Relaxed structures from a DFT study of BCl3 adsorbed on bare Re(0001)

They can include metastable forms and reference structures, such as a clean host or a free molecule. Learned potentials proposed many of the starting structures, and made any amorphous part.

A slab (BCl3Re64), relaxed in r2SCAN+rVV10 with the first 32 atoms held:
68
Lattice="11.0061 0 0 -5.503 9.5315 0 0 0 28" pbc="T T F"
Re 0 1.589 5
Re 2.752 1.589 5
Re 5.503 1.589 5
Re 8.255 1.589 5
Re -1.376 3.971 5
Re 1.376 3.971 5
Re 4.127 3.971 5
Re 6.879 3.971 5
Re -2.752 6.354 5
Re 0 6.354 5
Re 2.752 6.354 5
Re 5.503 6.354 5
Re -4.127 8.737 5
Re -1.376 8.737 5
Re 1.376 8.737 5
Re 4.127 8.737 5
Re 1.376 0.794 7.226
Re 4.127 0.794 7.226
Re 6.879 0.794 7.226
Re 9.63 0.794 7.226
Re 0 3.177 7.226
Re 2.752 3.177 7.226
Re 5.503 3.177 7.226
Re 8.255 3.177 7.226
Re -1.376 5.56 7.226
Re 1.376 5.56 7.226
Re 4.127 5.56 7.226
Re 6.879 5.56 7.226
Re -2.752 7.943 7.226
Re 0 7.943 7.226
Re 2.752 7.943 7.226
Re 5.503 7.943 7.226
Re -0.002 1.589 9.515
Re 5.5 1.591 9.522
Re 8.247 1.596 9.513
Re -1.383 3.969 9.513
Re 1.37 3.973 9.501
Re 4.127 3.971 9.509
Re 6.877 3.973 9.513
Re -2.756 6.361 9.512
Re -0.008 6.358 9.507
Re 2.75 6.357 9.518
Re 5.501 6.352 9.515
Re -4.127 8.737 9.507
Re 1.37 8.738 9.499
Re 4.122 8.738 9.507
Re 2.748 1.591 9.569
Re -1.38 8.748 9.595
Re 1.323 0.783 11.62
Re 6.876 0.804 11.578
Re 9.63 0.803 11.597
Re -0.03 3.195 11.592
Re 2.741 3.236 11.618
Re 5.524 3.186 11.602
Re 8.243 3.17 11.62
Re -1.373 5.546 11.58
Re 1.385 5.542 11.579
Re 6.866 5.549 11.599
Re 4.13 5.554 11.601
Re 0.067 7.907 11.642
Re 5.488 7.944 11.579
Re 2.777 7.95 11.583
Re -2.791 7.904 11.658
Re 4.171 0.823 11.793
B -1.263 8.732 13.272
Cl 2.642 1.757 13.559
Cl -2.735 8.079 14.22
Cl 0.271 8.178 14.203

A slab (BCl3Re64), relaxed in rev-vdW-DF2 with the first 32 atoms held:
68
Lattice="11.06 0 0 -5.53 9.5782 0 0 0 28.1372" pbc="T T F"
Re 0 1.597 5.024
Re 2.765 1.597 5.024
Re 5.53 1.597 5.024
Re 8.295 1.597 5.024
Re -1.383 3.99 5.024
Re 1.383 3.99 5.024
Re 4.147 3.99 5.024
Re 6.913 3.99 5.024
Re -2.766 6.385 5.024
Re 0 6.385 5.024
Re 2.766 6.385 5.024
Re 5.53 6.385 5.024
Re -4.147 8.78 5.024
Re -1.383 8.78 5.024
Re 1.383 8.78 5.024
Re 4.147 8.78 5.024
Re 1.383 0.798 7.261
Re 4.147 0.798 7.261
Re 6.913 0.798 7.261
Re 9.677 0.798 7.261
Re 0 3.193 7.261
Re 2.765 3.193 7.261
Re 5.53 3.193 7.261
Re 8.295 3.193 7.261
Re -1.383 5.587 7.261
Re 1.383 5.587 7.261
Re 4.147 5.587 7.261
Re 6.913 5.587 7.261
Re -2.766 7.982 7.261
Re 0 7.982 7.261
Re 2.765 7.982 7.261
Re 5.53 7.982 7.261
Re -0.005 1.599 9.554
Re 2.762 1.596 9.554
Re 5.53 1.598 9.551
Re 8.294 1.601 9.559
Re -1.387 3.989 9.559
Re 1.379 4 9.562
Re 4.147 4.002 9.564
Re 6.913 3.99 9.561
Re -2.767 6.384 9.551
Re 0.007 6.38 9.56
Re 2.764 6.386 9.624
Re 5.52 6.381 9.564
Re -4.148 8.783 9.554
Re -1.387 8.782 9.551
Re 1.391 8.777 9.56
Re 4.138 8.778 9.562
Re 6.903 0.811 11.643
Re 9.693 0.811 11.648
Re -0.003 3.173 11.648
Re 2.765 3.161 11.637
Re 5.536 3.176 11.644
Re -1.399 5.589 11.643
Re 6.93 5.59 11.644
Re -0.028 7.998 11.634
Re 5.557 7.997 11.637
Re 1.382 0.798 11.669
Re 4.146 0.797 11.661
Re 8.298 3.191 11.661
Re 1.332 5.559 11.72
Re 4.2 5.557 11.725
Re -2.765 7.983 11.661
Re 2.764 8.039 11.721
B 2.762 6.387 13.571
Cl 1.237 5.507 14.272
Cl 4.286 5.507 14.276
Cl 2.761 8.148 14.272

A slab (BCl3Re64), relaxed in vdW-DF2 with the first 32 atoms held:
68
Lattice="11.3362 0 0 -5.6681 9.8175 0 0 0 28.84" pbc="T T F"
Re 0 1.637 5.15
Re 2.835 1.637 5.15
Re 5.668 1.637 5.15
Re 8.503 1.637 5.15
Re -1.417 4.09 5.15
Re 1.417 4.09 5.15
Re 4.251 4.09 5.15
Re 7.085 4.09 5.15
Re -2.835 6.545 5.15
Re 0 6.545 5.15
Re 2.835 6.545 5.15
Re 5.668 6.545 5.15
Re -4.251 8.999 5.15
Re -1.417 8.999 5.15
Re 1.417 8.999 5.15
Re 4.251 8.999 5.15
Re 1.417 0.818 7.443
Re 4.251 0.818 7.443
Re 7.085 0.818 7.443
Re 9.919 0.818 7.443
Re 0 3.272 7.443
Re 2.835 3.272 7.443
Re 5.668 3.272 7.443
Re 8.503 3.272 7.443
Re -1.417 5.727 7.443
Re 1.417 5.727 7.443
Re 4.251 5.727 7.443
Re 7.085 5.727 7.443
Re -2.835 8.181 7.443
Re 0 8.181 7.443
Re 2.835 8.181 7.443
Re 5.668 8.181 7.443
Re -0.005 1.639 9.796
Re 2.83 1.636 9.796
Re 5.668 1.638 9.793
Re 8.5 1.642 9.8
Re -1.423 4.089 9.8
Re 1.414 4.103 9.808
Re 4.249 4.105 9.811
Re 7.086 4.09 9.802
Re -2.836 6.544 9.794
Re 0.009 6.539 9.807
Re 5.655 6.539 9.811
Re -4.253 9.003 9.796
Re -1.421 9.002 9.793
Re 1.427 8.995 9.808
Re 4.238 8.996 9.809
Re 2.832 6.546 9.879
Re 7.076 0.831 11.932
Re 9.932 0.83 11.937
Re 2.833 3.234 11.927
Re -0.004 3.255 11.937
Re 5.674 3.257 11.934
Re -1.433 5.729 11.932
Re 7.101 5.729 11.934
Re -0.034 8.201 11.926
Re 5.701 8.201 11.927
Re 1.414 0.82 11.959
Re 4.252 0.819 11.951
Re 8.504 3.271 11.952
Re 1.365 5.697 12.016
Re 4.305 5.695 12.021
Re -2.834 8.18 11.951
Re 2.834 8.241 12.017
B 2.832 6.546 14.024
Cl 1.292 5.657 14.705
Cl 4.371 5.657 14.708
Cl 2.832 8.324 14.706

A slab (BCl3Re64), relaxed in rev-vdW-DF2 with the first 32 atoms held:
68
Lattice="11.06 0 0 -5.53 9.5782 0 0 0 28.1372" pbc="T T F"
Re 0 1.597 5.024
Re 2.765 1.597 5.024
Re 5.53 1.597 5.024
Re 8.295 1.597 5.024
Re -1.383 3.99 5.024
Re 1.383 3.99 5.024
Re 4.147 3.99 5.024
Re 6.913 3.99 5.024
Re -2.766 6.385 5.024
Re 0 6.385 5.024
Re 2.766 6.385 5.024
Re 5.53 6.385 5.024
Re -4.147 8.78 5.024
Re -1.383 8.78 5.024
Re 1.383 8.78 5.024
Re 4.147 8.78 5.024
Re 1.383 0.798 7.261
Re 4.147 0.798 7.261
Re 6.913 0.798 7.261
Re 9.677 0.798 7.261
Re 0 3.193 7.261
Re 2.765 3.193 7.261
Re 5.53 3.193 7.261
Re 8.295 3.193 7.261
Re -1.383 5.587 7.261
Re 1.383 5.587 7.261
Re 4.147 5.587 7.261
Re 6.913 5.587 7.261
Re -2.766 7.982 7.261
Re 0 7.982 7.261
Re 2.765 7.982 7.261
Re 5.53 7.982 7.261
Re 1.378 3.992 9.545
Re -4.146 8.779 9.55
Re 1.378 8.78 9.543
Re -0.001 1.597 9.558
Re 2.763 1.597 9.609
Re 5.528 1.598 9.563
Re 8.289 1.602 9.556
Re -1.389 3.988 9.557
Re 4.148 3.99 9.552
Re 6.912 3.991 9.556
Re -2.769 6.391 9.554
Re -0.007 6.388 9.55
Re 2.765 6.387 9.561
Re 5.529 6.382 9.558
Re -1.385 8.789 9.635
Re 4.145 8.78 9.551
Re 6.915 0.806 11.633
Re -0.029 3.211 11.649
Re -1.378 5.569 11.637
Re 1.394 5.569 11.637
Re 2.792 7.988 11.638
Re 5.516 7.979 11.636
Re 1.329 0.785 11.674
Re 9.679 0.805 11.653
Re 5.553 3.201 11.657
Re 8.284 3.186 11.674
Re 2.756 3.252 11.671
Re 4.152 5.581 11.656
Re 6.901 5.575 11.656
Re -2.804 7.941 11.709
Re 0.068 7.944 11.694
Re 4.191 0.827 11.835
B -1.278 8.774 13.322
Cl 2.662 1.759 13.615
Cl -2.756 8.123 14.28
Cl 0.258 8.246 14.269

A slab (BCl3Re64), relaxed in vdW-DF2 with the first 32 atoms held:
68
Lattice="11.3362 0 0 -5.6681 9.8175 0 0 0 28.84" pbc="T T F"
Re 0 1.637 5.15
Re 2.835 1.637 5.15
Re 5.668 1.637 5.15
Re 8.503 1.637 5.15
Re -1.417 4.09 5.15
Re 1.417 4.09 5.15
Re 4.251 4.09 5.15
Re 7.085 4.09 5.15
Re -2.835 6.545 5.15
Re 0 6.545 5.15
Re 2.835 6.545 5.15
Re 5.668 6.545 5.15
Re -4.251 8.999 5.15
Re -1.417 8.999 5.15
Re 1.417 8.999 5.15
Re 4.251 8.999 5.15
Re 1.417 0.818 7.443
Re 4.251 0.818 7.443
Re 7.085 0.818 7.443
Re 9.919 0.818 7.443
Re 0 3.272 7.443
Re 2.835 3.272 7.443
Re 5.668 3.272 7.443
Re 8.503 3.272 7.443
Re -1.417 5.727 7.443
Re 1.417 5.727 7.443
Re 4.251 5.727 7.443
Re 7.085 5.727 7.443
Re -2.835 8.181 7.443
Re 0 8.181 7.443
Re 2.835 8.181 7.443
Re 5.668 8.181 7.443
Re -0.001 1.634 9.801
Re 5.663 1.636 9.81
Re 8.496 1.642 9.797
Re -1.423 4.088 9.799
Re 1.415 4.093 9.788
Re 4.249 4.088 9.796
Re 7.085 4.092 9.797
Re 2.833 6.547 9.802
Re 5.666 6.541 9.799
Re -2.838 6.553 9.797
Re -0.009 6.551 9.794
Re -4.249 8.999 9.798
Re 1.411 8.998 9.786
Re 4.247 9 9.794
Re 2.833 1.637 9.861
Re -1.42 9.013 9.892
Re 7.09 0.828 11.92
Re 9.92 0.824 11.944
Re -0.031 3.293 11.937
Re 5.693 3.279 11.945
Re -1.412 5.705 11.929
Re 1.427 5.71 11.926
Re 4.255 5.72 11.944
Re 7.072 5.716 11.945
Re 2.859 8.186 11.926
Re 5.655 8.177 11.926
Re 1.359 0.806 11.959
Re 2.825 3.333 11.962
Re 8.488 3.265 11.964
Re -2.872 8.133 11.999
Re 0.067 8.14 11.991
Re 4.304 0.845 12.163
B -1.283 9.016 13.691
Cl 2.729 1.875 14.051
Cl -2.774 8.366 14.679
Cl 0.253 8.554 14.702
